DFT results

| Compound | Symmetry | Method | Result |
|---|---|---|---|
| RbSm2Ag3Se5 | Cmcm | r²SCAN+rVV10 | effective electron mass in the b direction 0.21 mₑ; effective electron mass in the c direction 0.25 mₑ; electron effective mass along the a axis 0.26 mₑ |
| ordered BaTe0.75Se0.25 | Cmmm | r²SCAN+rVV10 | effective electron mass in the c direction 0.38 mₑ; electron effective mass along the a axis 0.39 mₑ; effective electron mass in the b direction 0.43 mₑ |
| C14H10N2O2 | P-1 | r²SCAN+rVV10 | electron effective mass along an axis tilted 5 degrees from [011] 2.3 mₑ; electron effective mass at 5° from the normal to the bc plane 17 mₑ; electron effective mass along an axis tilted 2 degrees from [01−1] 47 mₑ |
| Rb3TlOs2O8 | P-3m1 | r2SCAN | m_e* in the ab plane 6.7 mₑ; effective electron mass in the c direction 5.8 mₑ |
| Tl2SeBr6 | I4/m | r²SCAN+rVV10 | m_e* in the ab plane 0.47 mₑ; effective electron mass in the c direction 0.42 mₑ |
| K2ZnPt2O6 | C2/m | r2SCAN | electron effective mass along an axis tilted 18 degrees from [10−1] 1.3 mₑ; effective electron mass in the b direction 1.5 mₑ; electron effective mass along an axis tilted 9 degrees from [101] 6.2 mₑ |
| C15H10F6S2 | P-1 | r²SCAN+rVV10 | electron effective mass along an axis tilted 2 degrees from [1−1−1] 4.3 mₑ |
| C26H20MnN10O4S2 | P-1 | r²SCAN+rVV10 | electron effective mass at 7° from the normal to the bc plane 2.7 mₑ; electron effective mass in a direction tilted 18 degrees from the c axis 5.0 mₑ; m_e* at 18° from the (010) plane normal 18 mₑ |
| Sr4Bi6Se13 | P2_1/m | r²SCAN+rVV10 | effective electron mass in the b direction 0.10 mₑ; electron effective mass along the a axis 0.18 mₑ; effective electron mass in the c direction 46 mₑ |
| LiCa2YSe4 | P2/m | r2SCAN | effective electron mass in the b direction 0.29 mₑ; [101]-direction electron mass 0.32 mₑ; [10−1]-direction electron mass 4.0 mₑ |
| Rb2NaInSb2 | Ibam | r²SCAN+rVV10 | electron effective mass along the a axis 0.63 mₑ; effective electron mass in the c direction 1.5 mₑ; effective electron mass in the b direction 1.8 mₑ |
| ordered CsSb0.5As0.5 | Imm2 | r²SCAN+rVV10 | electron effective mass along the a axis 0.13 mₑ; effective electron mass in the b direction 0.58 mₑ; effective electron mass in the c direction 0.66 mₑ |
| TlIn2UI6 | R3 | r²SCAN+U | m_e* in the ab plane 1.7 mₑ; effective electron mass in the c direction 1.1 mₑ |
| Nd2Br3 | C2/m | r²SCAN+rVV10 | effective electron mass in the b direction 0.75 mₑ; conduction-band effective mass normal to the (001) plane 1.6 mₑ; electron effective mass along the a axis 5.0 mₑ |
| K2TbTmO4 | P2/m | r2SCAN | electron effective mass along an axis tilted 8 degrees from [10−1] 0.61 mₑ; electron effective mass along an axis tilted 13 degrees from [101] 0.75 mₑ; effective electron mass in the b direction 0.76 mₑ |
| Cu2GaAlTe4 | I-4 | r²SCAN+rVV10 | m_e* in the ab plane 0.25 mₑ; effective electron mass in the c direction 0.26 mₑ |
| C8H4O4Zn | P2_1/c | r²SCAN+rVV10 | effective electron mass in the b direction 2.8 mₑ; electron effective mass in a direction tilted 5 degrees from the c axis 14 mₑ; electron effective mass at 5° from the normal to the bc plane 26 mₑ |
| TiV3Sb2(PO4)6 | P1 | r²SCAN+U | electron effective mass in a direction tilted 13 degrees from the c axis 16 mₑ; electron effective mass at 4° from the normal to the bc plane 30 mₑ |
| TmWO4Br | P-1 | r2SCAN | m_e* at 25° from b 1.4 mₑ; electron effective mass at 23° from the normal to the bc plane 1.8 mₑ; electron effective mass along an axis tilted 16 degrees from [011] 2.3 mₑ |
| K3GeF7 | P4/mbm | r2SCAN | m_e* in the ab plane 0.67 mₑ; effective electron mass in the c direction 0.66 mₑ |
| TlCuPaS3 | Cmcm | r2SCAN | electron effective mass along the a axis 4.2 mₑ; effective electron mass in the b direction 5.5 mₑ; effective electron mass in the c direction 13 mₑ |
| FeGeOTe | Pbcm | r²SCAN+rVV10 | effective electron mass in the b direction 1.4 mₑ; effective electron mass in the c direction 1.6 mₑ |
| Tl2PtI4Br2 | C2/m | r²SCAN+rVV10 | effective electron mass in the b direction 0.39 mₑ; electron effective mass in a direction tilted 12 degrees from the c axis 0.50 mₑ; electron effective mass at 12° from the normal to the bc plane 0.54 mₑ |
| LiPb2BiTe4 | P2/m | r²SCAN+rVV10 | effective electron mass in the b direction 0.077 mₑ; electron effective mass along an axis tilted 2 degrees from [101] 0.15 mₑ; electron effective mass along an axis tilted 2 degrees from [10−1] 0.44 mₑ |